First-principles data

adlayer of dmap on Ni-terminated δ-Ni2Si(100) (axes b < a < c), 1.05 nm² cell, dmap: 1-dimethylamino-2-propoxide by RPBE//rev-vdW-DF2 (remark: not checked against measurements) → adsorbate formation energy, averaged over the adlayer at 1.0/nm², with respect to CH4(g), H2O(g), NH3(g) and H2(g) 5.15 eV, adsorbate formation energy, averaged over the adlayer at 1.9/nm², with respect to CH4(g), H2O(g), NH3(g) and H2(g) 5.63 eV, adsorbate formation energy, averaged over the adlayer at 2.9/nm², with respect to CH4(g), H2O(g), NH3(g) and H2(g) 6.00 eV, adsorbate formation energy, averaged over the adlayer at 3.8/nm², with respect to CH4(g), H2O(g), NH3(g) and H2(g) 6.40 eV
free-standing ZrO2 slab (parent phase: polar orthorhombic Pca21, orientation: (001), cation layers: 6), polar direction [001], HCl taken up on top and bottom (2 each per 27 Å² cell), faces identified by the polarization of the freshly cut slab by one-shot HSE06 on r²SCAN+rVV10 orbitals and geometries (remark: not checked against measurements; the film left that phase as it relaxed, and what it became depends on the search) → surface excess energy per unit area relative to the parent crystal and gaseous HCl at 0 K, averaged over both sides -0.097 J m⁻², E − E_ref (ref.: bulk monoclinic P21/c with isolated HCl at 0 K) 35.5 meV per cation
pyrrole adsorbed on α-cristobalite SiO2(101) with 4.9 single silanols per nm², coverage 0.61 per nm², intact by r²SCAN+rVV10 → smallest H-acceptor separation among adsorbate-donated N-H···O hydrogen bonds 1.96 Å, largest N-H bond length change upon adsorption 0.012 Å
Ga-Zn-O in the amorphous phase (Ga:Zn at. ratio 1:5), H atom (neighbours Zn at 1.71 Å (which has 4 O), Zn at 1.75 Å (3 O); nearest O at 2.42 and 2.52 Å) at interstitial H (charge 0; as H on metal; nearest metals Zn at 1.7 Å, Zn at 1.7 Å, Zn at 2.4 Å, Ga at 3.0 Å and Ga at 3.3 Å) by HSE06 on r²SCAN geometries (remark: a learned potential made the glass; this form is never the stable one in HSE06) → ¹H isotropic hyperfine coupling constant 690 MHz, ¹H hyperfine coupling tensor principal component (smallest in magnitude) 687 MHz, middle eigenvalue of the ¹H hyperfine matrix (ordered by magnitude) 689 MHz, principal value of A(¹H) with the largest magnitude 693 MHz
conversion of the ring species cyclo[C(CH2CH3)(O)CHCHCHCH]* to cyclo[C(CH2CH3)(O)CHCCHCH]* with release of H* onto Rh(211) by RPBE//rev-vdW-DF2 (remark: not checked against measurements) → reaction energy E_rxn, non-interacting separate adsorbates 0.66 eV
reaction Sc(Me-amd)3(g) + 3 Al(CH3CH(CH2)CH3)3(g) → Al3Sc(s) + 9/2 CH3CH(CH3)CH3(g) + 9/2 CH3C(CH2)CH3(g) + 3 CH3CHNCH3(g) + 3 HCN(g) + 3/2 H2(g), Me-amd: N,N'-dimethylacetamidinate by ωB97M-V with measured sublimation enthalpies and rev-vdW-DF2's formation energy of the solid (remark: this method missed its lab check) → ΔH(298 K) of reaction 7.68 eV
isolated neutral Ar–Hg atom pair, Hg → Ar (at rest), vs. E_lab, classical scattering on the repulsive part of V(r), lowest state found by scalar-relativistic r²SCAN (remark: not checked against measurements) → nuclear stopping cross section at 602 eV 766 eV Å², nuclear stopping cross section at 1806 eV 1400 eV Å², nuclear stopping cross section at 6021 eV 2530 eV Å², nuclear stopping cross section at 18064 eV 3920 eV Å²
gaseous Rh(acac)(CO), name: (acetylacetonato)(carbonyl)rhodium by ωB97M-V without VV10//ωB97X-D3(BJ) (remark: not checked against measurements) → static electronic polarizability (α_xx + α_yy + α_zz)/3 18.2 Å³